* non-crystalline In–Ga–Zn oxide with [In]:[Ga]:[Zn] = 5:1:3, Ga atom (neighbours O at 1.81, 1.87, 1.87, 2.01 and 2.20 Å; nearest metal Zn at 2.82 Å), quenched sample no. 6, free of defects: HSE06 ΔSCF on r²SCAN geometries (remark: not checked against measurements; a learned potential made the glass) Ga 2p core-level binding energy shift relative to the Ga average in the defect-free film -0.12 eV
* carbon substituting for oxygen near the interface of amorphous HfO2 on amorphous InGaZn4O7, d_int = 3.7 Å (in a-InGaZn4O7, from interface #1): HISS (remark: one site in one model; shallow levels aren't counted; a nearby site is lower; a lower state of another sort isn't counted; includes a wider rearrangement of the stack) preferred charge state for a Fermi level at the valence band top of amorphous InGaZn4O7 6 e, most stable charge state when EF lies at the CBM of a-InGaZn4O7 4 e
* monolayer MoS2, with one top S in 16 missing, reaction ZnEt2 → ZnEt* + Et* (dissociative adsorption), 1.40 nm² cell: RPBE//r²SCAN+rVV10 (remark: not checked against measurements; a structure isn't fully relaxed) product energy referenced to the separated reactants 2.17 eV
* Ti-substituted Pbca Hf0.75Zr0.25O2 (antipolar orthorhombic), Ti/(all cations) = 3.12%, zero external stress, random alloy modelled by one Hf23Zr8TiO64 SQS: r²SCAN (remark: not checked against measurements) relative energy (polar Pca2_1 phase = 0) -13.6 meV per formula unit
* CoSi2 (cobalt disilicide) [Fm-3m], Ga-for-Si substitution: RPBE on r²SCAN geometries (remark: not checked against measurements) solution energy of Ga relative to bulk Ga and bulk Si 0.71 eV
* CHNH2 on the Al-terminated (110) surface of D0₂₃ ZrAl3: r²SCAN+rVV10//rev-vdW-DF2 (remark: the same calculation in rev-vdW-DF2 missed its lab check) ΔEf (vs. CH4(g), NH3(g), H2(g)) 1.36 eV
* clean (0001) surface of cobalt, Cl atom (in Cl4Ta; bonded to Ta, and to 2 Co of the surface; one of 2 alike) of the adsorbed product of the step TaCl5 → TaCl4* + Cl*, 1.19 nm⁻² coverage: RPBE ΔSCF on r²SCAN+rVV10 geometries (remark: not checked against measurements; the product may have lower forms) ΔEB(Cl 2p3/2) + Φ(adsorbate-free surface), relative to the average over 5 Cl bonded to Ta in gaseous TaCl5 -2.07 eV
* clean a-Al2O3 surface, etch step ClF3(g) → ClF2 (on 1 Al and 1 O) + F (on 1 Al) (ClF3 breaking its Cl-F bond), in-plane cell area of 1.11 nm²: r²SCAN+rVV10 (remark: a lower product lies off this path; one patch of a glass that a learned potential made; charges from the smooth valence density) total Bader charge Q of the gas-derived atoms in the adsorbed-product structure -0.76 e
* zircon (ZrSiO4), complex of a F-for-O substitution and a P-for-Si substitution, charge -1, spin 1/2, about C1 symmetry, nucleus: Zr with 7 O at 2.14 to 2.33 Å and 1 F at 2.18 Å, with the most spin: DD-PBE0 on HSE06 geometries (remark: not checked against measurements; this charge is never the stable one) quadrupole interaction constant eQV_zz/h for zirconium-91 -26.7 MHz
* bare Ti(0001), C atom (in C4MoO4; bonded to O and Mo) of reacted Mo(CO)6 (split into C4MoO4 (on Ti), C (on Ti), O (on Ti) and CO (on Ti)), coverage 0.84 per nm²: r²SCAN ΔSCF on r²SCAN+rVV10 geometries (remark: its lab check passed, but had no case like this; other products may be lower) C 1s binding energy (referenced to the Fermi level, calibrated to one measured line) 285.46 eV
* a-SiO2 surface, OH coverage 4.1 nm⁻², reaction O-H* + O-TiI3* → (O)2TiI2* + HI (later ligand exchange; following O-H* + TiI4 → O-TiI3* + HI; the grafted Ti is bonded to one O and one OH of the surface), surface supercell of 1.45 nm²: rev-vdW-DF2//r²SCAN+rVV10 (remark: r2SCAN+rVV10 missed its lab check on barriers; one patch of a glass that a learned potential made) activation energy Ea 0.45 eV, ΔE‡_rev (adsorbed products) 0.38 eV
* Ru (ruthenium) [P6_3/mmc], cleavage along a (0001) plane doped with Al at Ru sites, Al coverage 5.26 atoms nm⁻² or 1 per 3 primitive 1×1 cells, no net cell charge, cleavage through a 2.13 Å interlayer gap, Al on the relaxed free surface after separation: r²SCAN Al Bader charge 1.46 e, shortest Al-Ru interatomic distance 2.709 Å, vertical position of Al with respect to the outermost host atom (positive outward) 0.16 Å